Computed values

## freestanding (110)-oriented ZrO2 thin film 16 cation layers thick, cut from the ferroelectric orthorhombic Pca2_1 phase, polar axis along c, clean surfaces
r²SCAN+rVV10 results
remark: this method missed its lab check
Δd_7,8/d_bulk (cation layers counted from the surface, average of both surfaces): -0.3 %
Δd_8,9/d_bulk (cation layers counted from the surface, average of both surfaces): 0.1 %

## a free-standing (101) film of 8 cation layers cut from polar orthorhombic (Pca21) Hf0.5Zr0.5O2, polar axis c, Hf and Zr in alternate planes, with 4 H2O taken up on each face and 1 × (H⁺ taken off on the positive face and H⁺ added on the negative face) per 37 Å² cell
r²SCAN+rVV10 results
remark: not checked against measurements
deviation of the cation interplanar spacing d_7,8 from its bulk value (planes indexed from the surface with positive polarization charge): -1.2 %